Formula	Functional	Remark	log10 of the reaction frequency per molecule (s⁻¹) in 100 Pa of co-reactant at 200 °C	log10 of the reaction frequency per molecule (s⁻¹) in 100 Pa of co-reactant at 300 °C	log10 of the reaction frequency per molecule (s⁻¹) in 100 Pa of co-reactant at 400 °C
the gas-phase reaction Ge2H6 + H2O → GeH2(GeH3)(OH) + H2	transition-state theory on ωB97M-V//PBE0-D3(BJ)	not checked against measurements; the barrier from the reactants' complex may be much higher	-18.6	-14.7	-11.9